At the GGA-PBEsol level, A15 Mo₃Ir shows a density of electronic states g(E) within roughly 0.2 eV on either side of the Fermi level of 1.166 states/eV per atom, a shear modulus (VRH average) of 119.3 GPa, a Young's modulus (Voigt–Reuss–Hill average) of 316.8 GPa, an elastic stiffness coefficient c11 of 546.0 GPa, an elastic stiffness coefficient c12 of 187.9 GPa and an elastic stiffness coefficient c44 of 90.37 GPa.
According to GGA-PBEsol, Ru₅GeSi₄ (space group #123) (remark: doubtful: the k-mesh, or the interpolation on it, may be too coarse) has a density of electronic states g(E) within roughly 0.2 eV on either side of the Fermi level of 0.100 states/eV per atom.
At the GGA-PBEsol level, intermetallic IrPt₂Fe (space group #47) (remark: not the ground state) shows a density of electronic states g(E) within roughly 0.2 eV on either side of the Fermi level of 1.278 states/eV per atom, an average Fermi velocity of 2.712 10⁵ m/s, a spin polarization near the Fermi level of -3.36 %, a shear modulus (VRH average) of 109.6 GPa, a Young's modulus (Voigt–Reuss–Hill average) of 289.7 GPa and a largest on-site spin moment of 2.931 Bohr magnetons.
At the r²SCAN level, intermetallic CuAuSn (space group #139) (uniaxial strain ∥ [110]: +4.5%, transverse dimensions constant) shows a density of electronic states g(E) within roughly 0.2 eV on either side of the Fermi level of 0.305 states/eV per atom, an E(ε) − E(0) of 12.25 meV atom⁻¹ and a σ_uniaxial (tensile > 0) of 4.436 GPa.
According to r²SCAN+D4, intermetallic Au₃Cu (space group #139) (biaxial ε∥ = +1.2%, (100) plane) has a density of electronic states g(E) within roughly 0.2 eV on either side of the Fermi level of 0.258 states/eV per atom, an average Fermi velocity of 11.94 10⁵ m/s, an E(ε) − E(0) of 0.434 meV atom⁻¹ and a direction-averaged in-plane stress σip (positive for tension) of 0.294 GPa.
According to r²SCAN, iridium gallium germanide (Ir₄Ga₃Ge) (space group #123) (cell parameters taken from Co₄Ga₃Ge) has a density of electronic states g(E) within roughly 0.2 eV on either side of the Fermi level of 0.548 states/eV per atom.
At the GGA-PBEsol level, intermetallic Nb₂MoPt (space group #123) (cell parameters taken from Nb₂MoCu) shows a density of electronic states g(E) within roughly 0.2 eV on either side of the Fermi level of 0.887 states/eV per atom, an average Fermi velocity of 3.974 10⁵ m/s, a ħω_p (directional average) of 5.808 eV, a Drude ħω_p (ab-plane component) of 5.417 eV, a ħω_p,c of 6.520 eV and an orientation-averaged ρλ product of 7.087 10⁻¹⁶ Ω m².
At the r²SCAN level, intermetallic La₃RuZn₂ (space group #123) ((001) in-plane biaxial strain of -2.4%, no out-of-plane cell relaxation) shows a density of electronic states g(E) within roughly 0.2 eV on either side of the Fermi level of 0.947 states/eV per atom, an E(ε) − E(0) of 12.39 meV atom⁻¹ and a direction-averaged in-plane stress σip (positive for tension) of -3.403 GPa.
According to r²SCAN, titanium vanadium palladium silicide (TiVPd₂Si₄) (space group #123) (remark: doubtful: the cells may be in different spin or electronic states, so their differences needn't come from the stated change) has a density of electronic states g(E) within roughly 0.2 eV on either side of the Fermi level of 0.599 states/eV per atom.
According to v2-sregTM, Ba2Zn2GeSn (space group P-6m2) has a density of electronic states g(E) within roughly 0.2 eV on either side of the Fermi level of 0.288 states/eV per atom.
According to GGA-PBEsol, BaCrO3 (space group Pm-3m) (on the lattice of BaMoO3) has a density of electronic states g(E) within roughly 0.2 eV on either side of the Fermi level of 0.758 states/eV per atom, a spin polarization near the Fermi level of 99.92 % and a largest on-site spin moment of 1.801 Bohr magnetons.
At the HISS level, Ti₄Si₂CN (space group #164) shows a density of electronic states g(E) within roughly 0.2 eV on either side of the Fermi level of 0.266 states/eV per atom.
At the r²SCAN+rVV10 level, NiCuAg3 (space group Cm) shows a density of electronic states g(E) within roughly 0.2 eV on either side of the Fermi level of 0.411 states/eV per atom.
At the HSE06 level, hafnium cobalt phosphide (Hf₄CoP) (space group #97) shows a density of electronic states g(E) within roughly 0.2 eV on either side of the Fermi level of 0.463 states/eV per atom.
At the rev-vdW-DF2 level, HfZrSe₂Te₂ (space group #12) shows a density of electronic states g(E) within roughly 0.2 eV on either side of the Fermi level of 0.147 states/eV per atom.
According to SCAN, tin selenide (Sn₂Se₃) (space group #166) has a density of electronic states g(E) within roughly 0.2 eV on either side of the Fermi level of 0.317 states/eV per atom.
At the rMS-RPBEl level, TiMo₃CN₃ (space group #221) (cell parameters taken from TiNb₃CN₃) shows a density of electronic states g(E) within roughly 0.2 eV on either side of the Fermi level of 0.626 states/eV per atom.
According to LDA, Sc₂TeSe (space group #187) (+3% uniaxial strain parallel to [0001]) has a density of electronic states g(E) within roughly 0.2 eV on either side of the Fermi level of 0.796 states/eV per atom, an average Fermi velocity of 2.995 10⁵ m/s and a σ_uniaxial (tensile > 0) of 2.254 GPa.
According to HSE06, W8NbMo (space group P-1) (remark: doubtful) has a density of electronic states g(E) within roughly 0.2 eV on either side of the Fermi level of 0.334 states/eV per atom.
According to HSEsol, CaC6 (space group R-3m) has a density of electronic states g(E) within roughly 0.2 eV on either side of the Fermi level of 0.173 states/eV per atom.
According to optB88-vdW, strontium ruthenium iridium oxide (SrRuIrO₆) (space group #149) has a density of electronic states g(E) within roughly 0.2 eV on either side of the Fermi level of 0.507 states/eV per atom, a spin polarization near the Fermi level of 40.59 % and a largest on-site spin moment of 0.775 Bohr magnetons.
According to HSE06, intermetallic MoRh₂Al (space group #139) has a density of electronic states g(E) within roughly 0.2 eV on either side of the Fermi level of 0.366 states/eV per atom, a spin polarization near the Fermi level of 35.38 % and a largest on-site spin moment of 0.536 Bohr magnetons.
At the r²SCAN level, titanium gallium antimonide (TiGaSb) (space group #129) shows a density of electronic states g(E) within roughly 0.2 eV on either side of the Fermi level of 0.802 states/eV per atom, a ħω_p (directional average) of 4.358 eV, a Drude ħω_p (ab-plane component) of 4.696 eV, a ħω_p,c of 3.585 eV, an orientation-averaged ρλ product of 11.06 10⁻¹⁶ Ω m² and a basal-plane ρλ of 9.944 10⁻¹⁶ Ω m².
According to LDA, intermetallic Co₅Al₄Pb (space group #123) has a density of electronic states g(E) within roughly 0.2 eV on either side of the Fermi level of 0.584 states/eV per atom.
At the r²SCAN+SOC level, intermetallic Mg₃Au₂Zn (space group #65) shows a density of electronic states g(E) within roughly 0.2 eV on either side of the Fermi level of 0.269 states/eV per atom.
At the SCAN level, sodium titanium chromium sulfide (Na₂TiCrS₄) (space group #10) shows a density of electronic states g(E) within roughly 0.2 eV on either side of the Fermi level of 0.169 states/eV per atom, a spin polarization near the Fermi level of 95.47 % and a largest on-site spin moment of 3.065 Bohr magnetons.
At the TASK level, intermetallic NiTi (space group #11) (uniaxial strain ∥ [100]: +2%, transverse dimensions constant) shows a density of electronic states g(E) within roughly 0.2 eV on either side of the Fermi level of 0.487 states/eV per atom and an average Fermi velocity of 2.962 10⁵ m/s.
At the SCAN+rVV10 level, intermetallic Zr₄WCr (space group #123) (cell parameters taken from Ta₄WCr) shows a density of electronic states g(E) within roughly 0.2 eV on either side of the Fermi level of 1.136 states/eV per atom, a spin polarization near the Fermi level of -13.06 % and a largest on-site spin moment of 1.434 Bohr magnetons.
At the HSE06 level, palladium platinum fluoride (PdPtF₆) (space group #148) (uniaxial strain ∥ [0001]: +1%, transverse dimensions constant) (remark: doubtful: it relaxed to a cell whose proportions differ from the given one's by over 8%) shows a density of electronic states g(E) within roughly 0.2 eV on either side of the Fermi level of 0.546 states/eV per atom, an E(ε) − E(0) of 0.261 meV atom⁻¹ and a σ_uniaxial (tensile > 0) of 0.630 GPa.
According to r²SCAN+SOC, TiCu4ZnAl2 (space group P4/mmm) has a density of electronic states g(E) within roughly 0.2 eV on either side of the Fermi level of 0.392 states/eV per atom.
According to GGA-PBEsol, intermetallic Sr₂Ag₃In (space group #8) (under an applied pressure of 2 GPa) has a density of electronic states g(E) within roughly 0.2 eV on either side of the Fermi level of 0.582 states/eV per atom.
According to HSE06, intermetallic W₃Mo₅ (space group #115) (remark: doubtful: the average over energy may be far from the value at the Fermi level itself, and can even change the other way) has a density of electronic states g(E) within roughly 0.2 eV on either side of the Fermi level of 0.348 states/eV per atom.